DFT results

PdAl2 [Fm-3m], at 300 K
functional: r2SCAN meta-GGA
cubic anharmonic force as a percentage of the harmonic force at classical thermal displacements: 21
percentage contribution of four-phonon processes to the scattering of heat-carrying phonons: 11
coherence contribution to lattice thermal conductivity in percent: 2

In₃Si₂₃ [Pm3̄n, No. 223], calculated at 300 K
functional: r2SCAN meta-GGA
cubic anharmonic force as a percentage of the harmonic force at classical thermal displacements: 18
percentage contribution of four-phonon processes to the scattering of heat-carrying phonons: 19
coherence contribution to lattice thermal conductivity in percent: 17

CaZnOS (calcium zinc oxysulfide) [Pnma, No. 62], calculated at 300 K
functional: r2SCAN meta-GGA
cubic anharmonic force as a percentage of the harmonic force at classical thermal displacements: 21
percentage contribution of four-phonon processes to the scattering of heat-carrying phonons: 6
coherence contribution to lattice thermal conductivity in percent: 3

ScFeMgO₄ [Imma, No. 74], calculated at 300 K
functional: r2SCAN+U
cubic anharmonic force as a percentage of the harmonic force at classical thermal displacements: 16
percentage contribution of four-phonon processes to the scattering of heat-carrying phonons: 3
coherence contribution to lattice thermal conductivity in percent: 2

Cr₃GaMn₂S₈ [R3̄m, No. 166], calculated at 300 K
functional: r2SCAN meta-GGA
cubic anharmonic force as a percentage of the harmonic force at classical thermal displacements: 17
percentage contribution of four-phonon processes to the scattering of heat-carrying phonons: 5
coherence contribution to lattice thermal conductivity in percent: 2

CoIn₂O₄ (cobalt indate) [Fd3̄m, No. 227], calculated at 600 K
functional: r2SCAN+U
cubic anharmonic force as a percentage of the harmonic force at classical thermal displacements: 25
percentage contribution of four-phonon processes to the scattering of heat-carrying phonons: 10
coherence contribution to lattice thermal conductivity in percent: 5

GaAgGeO₄ [I4̄, No. 82], calculated at 600 K
functional: r2SCAN meta-GGA
cubic anharmonic force as a percentage of the harmonic force at classical thermal displacements: 24
percentage contribution of four-phonon processes to the scattering of heat-carrying phonons: 30
coherence contribution to lattice thermal conductivity in percent: 27

CrAlGeO₆ [P4₂nm, No. 102], calculated at 600 K
functional: r2SCAN+U
cubic anharmonic force as a percentage of the harmonic force at classical thermal displacements: 19
percentage contribution of four-phonon processes to the scattering of heat-carrying phonons: 6
coherence contribution to lattice thermal conductivity in percent: 12

NiSiB₂O₆ [R3̄, No. 148], calculated at 300 K
functional: r2SCAN+U
cubic anharmonic force as a percentage of the harmonic force at classical thermal displacements: 11
percentage contribution of four-phonon processes to the scattering of heat-carrying phonons: 3
coherence contribution to lattice thermal conductivity in percent: 1

BiCrGeO6 [P42nm], at 300 K
functional: r2SCAN+U
cubic anharmonic force as a percentage of the harmonic force at classical thermal displacements: 13
percentage contribution of four-phonon processes to the scattering of heat-carrying phonons: 3
coherence contribution to lattice thermal conductivity in percent: 2

Sr₂AgB₂O₆ [C2/m, No. 12], calculated at 600 K
functional: r2SCAN meta-GGA
cubic anharmonic force as a percentage of the harmonic force at classical thermal displacements: 21
percentage contribution of four-phonon processes to the scattering of heat-carrying phonons: 25
coherence contribution to lattice thermal conductivity in percent: 29

Ba3Ge6O12N2 [P-3], at 600 K
functional: r2SCAN meta-GGA
cubic anharmonic force as a percentage of the harmonic force at classical thermal displacements: 23
percentage contribution of four-phonon processes to the scattering of heat-carrying phonons: 22
coherence contribution to lattice thermal conductivity in percent: 42

NiMnTeS [R3m], at 300 K
functional: r2SCAN+rVV10
cubic anharmonic force as a percentage of the harmonic force at classical thermal displacements: 24
percentage contribution of four-phonon processes to the scattering of heat-carrying phonons: 14
coherence contribution to lattice thermal conductivity in percent: 2

La₂Be₂O₅ (lanthanum beryllate) [C2/c, No. 15], calculated at 300 K
functional: r2SCAN meta-GGA
cubic anharmonic force as a percentage of the harmonic force at classical thermal displacements: 13
percentage contribution of four-phonon processes to the scattering of heat-carrying phonons: 20
coherence contribution to lattice thermal conductivity in percent: 22

Sc₅CuS₈ [F4̄3m, No. 216], calculated at 300 K
functional: r2SCAN meta-GGA
cubic anharmonic force as a percentage of the harmonic force at classical thermal displacements: 20
percentage contribution of four-phonon processes to the scattering of heat-carrying phonons: 8
coherence contribution to lattice thermal conductivity in percent: 6

IrMgBiO₆ [P3̄1c, No. 163], calculated at 300 K
functional: r2SCAN meta-GGA
cubic anharmonic force as a percentage of the harmonic force at classical thermal displacements: 14
percentage contribution of four-phonon processes to the scattering of heat-carrying phonons: 8
coherence contribution to lattice thermal conductivity in percent: 5

InLaBa₂S₅ [Cmc2₁, No. 36], calculated at 300 K
functional: r2SCAN+rVV10
cubic anharmonic force as a percentage of the harmonic force at classical thermal displacements: 21
percentage contribution of four-phonon processes to the scattering of heat-carrying phonons: 10
coherence contribution to lattice thermal conductivity in percent: 12

inverse perovskite InSc₃N, calculated at 600 K
functional: r2SCAN meta-GGA
cubic anharmonic force as a percentage of the harmonic force at classical thermal displacements: 16
percentage contribution of four-phonon processes to the scattering of heat-carrying phonons: 13
coherence contribution to lattice thermal conductivity in percent: 2

InGdBa₂Se₅ [Cmc2₁, No. 36], calculated at 300 K
functional: r2SCAN+rVV10
cubic anharmonic force as a percentage of the harmonic force at classical thermal displacements: 20
percentage contribution of four-phonon processes to the scattering of heat-carrying phonons: 7
coherence contribution to lattice thermal conductivity in percent: 7

VP₂O₇ [P2₁, No. 4], calculated at 300 K
functional: r2SCAN+U
cubic anharmonic force as a percentage of the harmonic force at classical thermal displacements: 13
percentage contribution of four-phonon processes to the scattering of heat-carrying phonons: 20
coherence contribution to lattice thermal conductivity in percent: 12

Ga₄CdAs₄S [R3m, No. 160], calculated at 300 K
functional: r2SCAN meta-GGA
cubic anharmonic force as a percentage of the harmonic force at classical thermal displacements: 17
percentage contribution of four-phonon processes to the scattering of heat-carrying phonons: 12
coherence contribution to lattice thermal conductivity in percent: 1

AlPd₂ [Pnma, No. 62], calculated at 300 K
functional: r2SCAN meta-GGA
cubic anharmonic force as a percentage of the harmonic force at classical thermal displacements: 19
percentage contribution of four-phonon processes to the scattering of heat-carrying phonons: 9
coherence contribution to lattice thermal conductivity in percent: 6

SnSrLi₂S₄ [I4̄2m, No. 121], calculated at 600 K
functional: r2SCAN meta-GGA
cubic anharmonic force as a percentage of the harmonic force at classical thermal displacements: 27
percentage contribution of four-phonon processes to the scattering of heat-carrying phonons: 17
coherence contribution to lattice thermal conductivity in percent: 18

V2WO6 [P42/mnm], at 300 K
functional: r2SCAN+U
cubic anharmonic force as a percentage of the harmonic force at classical thermal displacements: 16
percentage contribution of four-phonon processes to the scattering of heat-carrying phonons: 5
coherence contribution to lattice thermal conductivity in percent: 6